First-principles data

thermal ALD of Ru on Ru(10-15) from Ru(acac)2(CO)2, then B2H6 (doses: 10 Pa for 2 s then 100 Pa for 10 s, with 5 s purges, acac: acetylacetonate) was studied in a mean-field microkinetic model on rev-vdW-DF2 (worse than guessing on published processes) (remark: this model missed its lab check; every site acts as a step edge in the model; the precursor already loosens a ligand as it lands; the model has no sink for the precursor's carbon, so any that stays limits growth; saturation is unsure, as dense layers rebuild the surface; no growth of Ru, with solid B favoured; that may be false, as this functional puts deposition too far uphill), where its net Ru growth per cycle (200 °C) equals 0.00 atoms/nm², its net Ru growth per cycle (300 °C) equals 0.00 atoms/nm² and its net Ru growth per cycle (400 °C) equals 0.00 atoms/nm².